DFT results

compound & space group & functional & result \\
\hline
TlLaO & P4/nmm & DFT-r2SCAN & thallium 6s density of states at the Fermi energy per eV per thallium atom 0.047; thallium 6p density of states at the Fermi energy per eV per thallium atom 0.75; lanthanum 5d density of states at the Fermi energy per eV per lanthanum atom 0.26; lanthanum 4f density of states at the Fermi energy per eV per lanthanum atom 0.068; oxygen 2p density of states at the Fermi energy per eV per oxygen atom 0.052 \\
Ce2Pd21Si6 & Fm-3m & DFT-r2SCAN & cerium 5d density of states at the Fermi energy per eV per cerium atom 0.34; cerium 4f density of states at the Fermi energy per eV per cerium atom 2.07; palladium 4d density of states at the Fermi energy per eV per palladium atom 0.27; silicon 3p density of states at the Fermi energy per eV per silicon atom 0.51 \\
CaPd₄As₂ & P4₂/mnm, #136 & DFT-r2SCAN & calcium 3d density of states at the Fermi energy per eV per calcium atom 0.30; palladium 4d density of states at the Fermi energy per eV per palladium atom 0.38; arsenic 4s density of states at the Fermi energy per eV per arsenic atom 0.030; arsenic 4p density of states at the Fermi energy per eV per arsenic atom 0.59 \\
Hf4Mn7Ge6 & Im-3m & DFT-r2SCAN & hafnium 5d density of states at the Fermi energy per eV per hafnium atom 0.61; manganese 3d density of states at the Fermi energy per eV per manganese atom 0.65; germanium 4s density of states at the Fermi energy per eV per germanium atom 0.021; germanium 4p density of states at the Fermi energy per eV per germanium atom 0.15 \\
NbNiTe₅ & Cmcm, #63 & r2SCAN+rVV10 & nickel 3d density of states at the Fermi energy per eV per nickel atom 0.25; niobium 4d density of states at the Fermi energy per eV per niobium atom 0.28; tellurium 5s density of states at the Fermi energy per eV per tellurium atom 0.010; tellurium 5p density of states at the Fermi energy per eV per tellurium atom 0.25 \\
Ca₅YSe₆ & C2/m, #12 & r2SCAN+rVV10 & calcium 3d density of states at the Fermi energy per eV per calcium atom 0.27; yttrium 4d density of states at the Fermi energy per eV per yttrium atom 0.81; selenium 4p density of states at the Fermi energy per eV per selenium atom 0.025 \\
Sc₃AgGa₂ & P4/mmm, #123 & DFT-r2SCAN & scandium 3d density of states at the Fermi energy per eV per scandium atom 1.05; silver 4d density of states at the Fermi energy per eV per silver atom 0.14; gallium 4s density of states at the Fermi energy per eV per gallium atom 0.014; gallium 4p density of states at the Fermi energy per eV per gallium atom 0.28 \\
Ti₂GeH & I4/mcm, #140 & DFT-r2SCAN & titanium 3d density of states at the Fermi energy per eV per titanium atom 0.84; germanium 4s density of states at the Fermi energy per eV per germanium atom 0.002; germanium 4p density of states at the Fermi energy per eV per germanium atom 0.037; hydrogen 1s density of states at the Fermi energy per eV per hydrogen atom 0.008 \\
Mn₂GaC & R3̄m, #166 & DFT-r2SCAN & manganese 3d density of states at the Fermi energy per eV per manganese atom 0.45; gallium 4s density of states at the Fermi energy per eV per gallium atom 0.007; gallium 4p density of states at the Fermi energy per eV per gallium atom 0.093; carbon 2p density of states at the Fermi energy per eV per carbon atom 0.027 \\
ScHf3Ir4 & Pmmm & DFT-r2SCAN & scandium 3d density of states at the Fermi energy per eV per scandium atom 0.55; hafnium 5d density of states at the Fermi energy per eV per hafnium atom 0.70; iridium 5d density of states at the Fermi energy per eV per iridium atom 0.44 \\
Sc₃FeSn₃ & C2/m, #12 & DFT-r2SCAN & scandium 3d density of states at the Fermi energy per eV per scandium atom 0.72; iron 3d density of states at the Fermi energy per eV per iron atom 0.78; tin 5s density of states at the Fermi energy per eV per tin atom 0.009; tin 5p density of states at the Fermi energy per eV per tin atom 0.19 \\
Ni2In-type ytterbium dihydride & - & DFT-r2SCAN & ytterbium 5d density of states at the Fermi energy per eV per ytterbium atom 0.12; ytterbium 4f density of states at the Fermi energy per eV per ytterbium atom 0.23; hydrogen 1s density of states at the Fermi energy per eV per hydrogen atom 0.013 \\
Ru6SiP3 & P21/m & DFT-r2SCAN & ruthenium 4d density of states at the Fermi energy per eV per ruthenium atom 0.90; silicon 3p density of states at the Fermi energy per eV per silicon atom 0.16; phosphorus 3p density of states at the Fermi energy per eV per phosphorus atom 0.11 \\
Ti2AgAu & Pmma & DFT-r2SCAN & titanium 3d density of states at the Fermi energy per eV per titanium atom 0.66; silver 4d density of states at the Fermi energy per eV per silver atom 0.034; gold 5d density of states at the Fermi energy per eV per gold atom 0.043 \\
D019 Fe₃Ga & P6₃/mmc, #194 & DFT-r2SCAN & iron 3d density of states at the Fermi energy per eV per iron atom 0.50; gallium 4s density of states at the Fermi energy per eV per gallium atom 0.038; gallium 4p density of states at the Fermi energy per eV per gallium atom 0.29 \\
YV₂Co₂ & I4/mmm, #139 & DFT-r2SCAN & yttrium 4d density of states at the Fermi energy per eV per yttrium atom 0.64; vanadium 3d density of states at the Fermi energy per eV per vanadium atom 0.83; cobalt 3d density of states at the Fermi energy per eV per cobalt atom 0.33 \\
AuIr₂Te₄ & Fd3̄m, #227 & r2SCAN+rVV10 & gold 5d density of states at the Fermi energy per eV per gold atom 0.20; iridium 5d density of states at the Fermi energy per eV per iridium atom 0.42; tellurium 5s density of states at the Fermi energy per eV per tellurium atom 0.004; tellurium 5p density of states at the Fermi energy per eV per tellurium atom 0.54 \\
La₅Si₃N & I4/mcm, #140 & DFT-r2SCAN & lanthanum 5d density of states at the Fermi energy per eV per lanthanum atom 0.89; lanthanum 4f density of states at the Fermi energy per eV per lanthanum atom 0.068; silicon 3p density of states at the Fermi energy per eV per silicon atom 0.12; nitrogen 2p density of states at the Fermi energy per eV per nitrogen atom 0.069 \\
Y3ScFe8 & R3m & DFT-r2SCAN & yttrium 4d density of states at the Fermi energy per eV per yttrium atom 0.72; scandium 3d density of states at the Fermi energy per eV per scandium atom 0.94; iron 3d density of states at the Fermi energy per eV per iron atom 0.86 \\
La₂Rh₃Ge₅ & Ibam, #72 & DFT-r2SCAN & lanthanum 5d density of states at the Fermi energy per eV per lanthanum atom 0.49; lanthanum 4f density of states at the Fermi energy per eV per lanthanum atom 0.078; rhodium 4d density of states at the Fermi energy per eV per rhodium atom 0.52; germanium 4s density of states at the Fermi energy per eV per germanium atom 0.036; germanium 4p density of states at the Fermi energy per eV per germanium atom 0.30 \\
Rh₅In₆ & Immm, #71 & DFT-r2SCAN & rhodium 4d density of states at the Fermi energy per eV per rhodium atom 0.52; indium 5s density of states at the Fermi energy per eV per indium atom 0.025; indium 5p density of states at the Fermi energy per eV per indium atom 0.22 \\
Mg₆In₂N & Fm3̄m, #225 & DFT-r2SCAN & indium 5s density of states at the Fermi energy per eV per indium atom 0.064; indium 5p density of states at the Fermi energy per eV per indium atom 0.97; nitrogen 2p density of states at the Fermi energy per eV per nitrogen atom 0.19 \\
Y₃Mg₂Rh₃Zn & Amm2, #38 & DFT-r2SCAN & yttrium 4d density of states at the Fermi energy per eV per yttrium atom 0.66; rhodium 4d density of states at the Fermi energy per eV per rhodium atom 0.29; zinc 3d density of states at the Fermi energy per eV per zinc atom 0.008 \\
Fe₂RhGa & F4̄3m, #216 & DFT-r2SCAN & iron 3d density of states at the Fermi energy per eV per iron atom 0.92; rhodium 4d density of states at the Fermi energy per eV per rhodium atom 0.66; gallium 4s density of states at the Fermi energy per eV per gallium atom 0.026; gallium 4p density of states at the Fermi energy per eV per gallium atom 0.26 \\